| crystal | symmetry | case | theory | remark | result |
|---|---|---|---|---|---|
| electron-induced dipolar dissociation of gaseous SiF₂ClI into Cl⁻ and SiF₂I⁺ | - | - | PBE0-D3(BJ)//ωB97X-D3(BJ) | not checked against measurements | 0 K thermochemical limit for the reaction 9.37 eV |
| gaseous MoOCl⁺ | - | triplet, cation of: chlorooxomolybdenum | ωB97M-V//ωB97X-D3(BJ) | the singlet is spin-contaminated, so the true gap is probably about twice this | triplet-to-singlet electronic energy change 0.34 eV |
| reaction Al(Cp)* → Al* + (Cp)* on Al/Ni-terminated NiAl(110) | - | - | optB88-vdW//rev-vdW-DF2 | the same calculation in rev-vdW-DF2 missed its lab check | forward barrier E_a,fwd, referenced to the adsorbed reactant 1.68 eV; transition-state energy relative to the gas-phase reactant -0.61 eV |
| otherwise H-covered Si(110) | - | band of the bend of SiH bonded to Ge and two Si (2 modes per cell) at the reacting site before the step SiH4(g) → SiH3* + H* (at two bonded surface atoms (bare Ge and bare Ge)), 1.3 nm² cell | r2SCAN+rVV10 | - | harmonic vibrational frequency (intensity-weighted average) 620 cm^-1; harmonic band position after H → D exchange 459 cm^-1 |
| gallium monoarsenide | No. 216 | lattice As atom given an initial recoil energy, bonded to 4 Ga, 144-atom cell at 0 K, kicked about 3° off [110], 33° from pointing at a bonded neighbour, on a line that passes 0.2 Å from the As atom 4.0 Å ahead, one trajectory after a recoil of 27.1 eV | r2SCAN molecular dynamics | - | kinetic energy of the primary knock-on atom at 5.37 fs 25.84 eV; kinetic energy of the primary knock-on atom at 8.15 fs 24.05 eV; kinetic energy of the primary knock-on atom at 12.56 fs 19.85 eV; kinetic energy of the primary knock-on atom at 19.21 fs 15.64 eV; kinetic energy of the primary knock-on atom at 26.37 fs 14.70 eV; kinetic energy of the primary knock-on atom at 40.45 fs 8.58 eV |
| hydroxylated (101) face of α-cristobalite SiO₂ with 4.9 OH nm⁻² present as single silanols | - | band of the O-H stretch of OH bonded to Hf (the 3rd highest in wavenumber of 3 such; one mode per cell) at the reacting site before the step Hf-O-H* + ZrCl4 → Hf-O-ZrCl3* + HCl (earlier: HfCl4 binds at O-H and loses Cl as HCl, then H2O replaces the grafted group's Cl with OH, releasing HCl (three times)), 1.6 nm² cell | GGA-PBEsol | - | ⟨d⟩ of the stretching bonds 0.973 Å |
| AlH(CH₃)₂* → AlH(CH₃)* + CH₃* on Al-terminated θ-CuAl₂(001) with 21.9 preadsorbed Cu atoms per nm² | - | 1.46 nm² cell | r2SCAN+rVV10//rev-vdW-DF2 | the same calculation in rev-vdW-DF2 missed its lab check on clean surfaces' barriers; the surface itself rearranges; the layer rearranges into a lower form than its reference; it may split as it lands; the layer has a lower arrangement that the search missed; counts from the reactant's rearranged layer; the top may be too high, as its layer is in a higher form than the reactant's; the layer is metastable | forward barrier E_a,fwd, referenced to the adsorbed reactant 0.32 eV |
| Mn at the Σ5 (310)[001] symmetric tilt grain boundary in bcc Mo | - | substituting for Mo, 1.27 solute atoms per nm² | r2SCAN + Landauer transport | this method missed its lab check on pure metals' clean boundaries; the functionals differ widely on the added resistance; what a magnetic solute adds depends strongly on the functional; the functionals differ on the solute's moment; may not be converged | increase in resistance-area product over the clean boundary 0.091 fΩ m²; resistance-area product 0.759 fΩ m²; mean electron reflection probability 48.2 %; Landauer–Büttiker conductance per unit area 0.6352 ×10¹⁵ S/m² |
| platinum | No. 225 | cleavage along a (111) plane doped with Si at Pt sites, 3.72 Si per nm² or 1 per 4 primitive cells of the plane, neutral cell, cut between atomic planes 2.27 Å apart | r²SCAN | this method missed its lab check; a lower, probably false magnetic state was set aside | relaxed ΔW_sep per Si atom (bulk-to-surface E_seg, negative if embrittling) -0.66 eV; relative change in relaxed work of separation with respect to the pure crystal -11.6 % |
| dangling bond on a silicon atom with two Si and one O nearest neighbors, in the vicinity of the Al₂O₃/Si(001) interface | - | 0.6 Å into the Si from interface 2, the lower (001) face of Si against Al2O3, total charge 0, reaction: Si• + H2O → Si-OH + H | r²SCAN | one path at one site in one model; a route with other bond changes is lower; the released atom ends up bonded, not free; not checked against measurements | E_TS − E(DB⁰) − E(H₂O, gas) 0.47 eV |
| 3R-stacked bilayer WS₂ (AbA BcB) | - | at +2% biaxial strain, sites lettered from the bottom, anions in capitals | rev-vdW-DF2 | not checked against measurements | calculated VBM–CBM gap 0.99 eV |
| C at the coincidence-site interface formed by Ru(0001) and 3C-SiC(111) with Si termination | - | most stable site, one solute atom per 0.76 nm², matched at 4:3 surface cells, rotated by 30°, SiC strained by 1.4% and 1.4% | r²SCAN | an idealized interface, with no sites tried inside the SiC | shortest C–Ru interatomic distance involving the solute 1.95 Å; Bader charge of the C solute -0.87 e; volume of the Voronoi polyhedron around the C solute 8.4 Å3 |
| the gas-phase dissociation NbF2Cl → NbF2 + Cl | - | - | B2GP-PLYP-D3(BJ)//ωB97X-D3(BJ) | not checked against measurements | BDE(0 K) 4.38 eV |
| complexation of aqueous Sn(OH)₄(H₂O)₂ by C₃H₄O₄ to form Sn(C₃H₂O₄)(OH)₂(H₂O)₂ plus 2 H₂O | - | ligand, in any protonation state: malonate | DLPNO-CCSD(T)/CBS//B3LYP-D4 plus ωB97M-V/SMD solvation with no outer waters | not checked against measurements, and ωB97M-V/SMD's mean absolute error on binding constants is 8.1 log units | decadic logarithm of K_eq at 25 °C 6.3 |
| 4H-carborundum | - | W_Si defect, in its lowest form at each charge | HSE | not checked against measurements | defect relaxation volume in charge state +2 at E_F = E_VBM 5.4 Å3; relaxation volume in charge state +2 with the Fermi level at the conduction band minimum 6.1 Å3; slope of defect formation energy vs. (001) biaxial tensile strain, charge state +2, Fermi level at VBM -253 meV/%; first derivative of the defect formation energy with respect to tensile strain, [100] uniaxial stress, q = +2, Fermi level pinned at the top of the valence band -100 meV/% |
| the (11-28)[1-100] symmetric tilt grain boundary in hcp Zr | - | - | r²SCAN | r2SCAN puts another bulk phase lower; may depend on the cell's size; the boundary is a wide layer | nearest-neighbour Zr–Zr distance 2.86 Å |